Crystal & Symmetry & Case & Theory & Remark & Result \\
\hline
Co$_2$La$_2$Mg & C2/m & - & GGA-PBEsol & doubtful: it relaxed to a cell whose proportions differ from the given one's by over 8% & formation energy -0.03 eV/atom \\
TeSe$_2$ & C2 & two-dimensional crystal, 2 monolayers & HSE06+D3 & - & mean distance to the nearest neighbour 2.427 Å; height between the outermost atoms 5.974 Å; mean spacing of the layers 4.197 Å \\